First-principles data

Within r²SCAN ΔSCF on r²SCAN+rVV10 geometries, a surface Hf atom (bonded to 5 O and F, and to N of the adsorbate; 3.3 Å below the adsorbate-free surface's top heavy atom) beside intact adsorbed SiMe3(NMe2) on amorphous HfO₂ with a surface fluorine density of 6.7 nm⁻² (adsorbed at an areal density of 0.84/nm²) (remark: its lab check passed, but had no case like this; one small patch, and a learned potential made the glass; the surface is metastable, as it has a lower form; its calibration, in a metal, may not carry over; less sure for a transition metal in a compound) is found to have a Hf 4f7/2 core ionization energy (relative to the vacuum level of the surface with no adsorbate, calibrated using one experimental peak) of 22.53 eV.